Simulation summary

When ordered In$_{0.25}$Ga$_{0.75}$P$_{0.25}$As$_{0.75}$ in Amm2, no. 38 is calculated with HSE06, the computed lowest direct band-gap energy E$_{dir}$ is 0.864 eV.
When ordered Sn$_{0.25}$Si$_{0.25}$Ge$_{0.5}$ in P$\bar{4}$m2, no. 115 is calculated with HSE06, the cell volume per atom is 25 Å³/atom.
We ran PET-OMat-S+D3(BJ) (machine-learned potential) on ordered In$_{0.6}$Al$_{0.4}$P$_{0.4}$As$_{0.6}$ in R3m, no. 160 (remark: without LO-TO splitting) and found that its highest phonon wavenumber at q = 0 (without LO–TO splitting) is 436 cm⁻¹.
When M'-type GdTaO$_4$ (+2% biaxial strain in the (001) plane, other dimensions held) is calculated with r2SCAN0, the computed E$_g$ is 6.8 eV.
We ran HSE06 on Sb$_2$S$_2$Te in R3m, no. 160 and found that its computed lowest direct band-gap energy E$_{dir}$ is 1.049 eV.
We ran HSE06 on Ta$_4$CO in C2/m, no. 12 and found that its DOS near E$_F$ (about ±0.2 eV) is 0.344 states/eV per atom.
We ran PBEsol on In$_2$AlNAs$_2$ in P3m1, no. 156 and found that its elastic constant C$_{33}$ is 150.0 GPa, its elastic constant C$_{44}$ is 25.05 GPa, its Poisson's ratio from the Hill-averaged bulk and shear moduli is 0.326, its empirical Vickers hardness estimate is 4.396 GPa, its v$_L$ (polycrystal) is 4.576 km/s and its v$_t$ (polycrystal) is 2.327 km/s.
When Li$_2$PbBr$_4$ (lithium lead bromide) in C2/m, no. 12 is calculated with rev-vdW-DF2, the cell volume per atom is 29 Å³/atom.
When BeZn$_3$S$_4$ (beryllium zinc sulfide) in P$\bar{4}$m2, no. 115 is calculated with PET-OMAD-S (machine-learned potential), the elastic constant C$_{44}$ is 52.77 GPa, the Poisson's ratio from the Hill-averaged bulk and shear moduli is 0.289, the v$_L$ (polycrystal) is 5.850 km/s, the v$_t$ (polycrystal) is 3.185 km/s and the elastic Debye temperature θ$_D$ is 404.6 K.
When ordered Cs$_{0.5}$Rb$_{0.5}$LuO$_2$ in P$\bar{6}$m2, no. 187 is calculated with MACE-MPA-0 (machine-learned potential), the elastic constant C$_{44}$ is 32.42 GPa, the Poisson's ratio from the Hill-averaged bulk and shear moduli is 0.254, the v$_L$ (polycrystal) is 4.480 km/s, the v$_t$ (polycrystal) is 2.571 km/s and the elastic Debye temperature θ$_D$ is 329.1 K.
When SrCo$_2$Ga$_2$ intermetallic in I4/mmm, no. 139 is calculated with SevenNet-0 (machine-learned potential), the lowest q = 0 optical phonon frequency ν$_{opt}$ (minus sign if imaginary) is 66.25 cm⁻¹.
When ordered Ba$_{0.25}$Sr$_{0.75}$CaSn in Pm, no. 6 is calculated with WC (remark: doubtful: it includes the strain energy of another functional's geometry), the ΔE$_f$ is -0.7 eV per atom.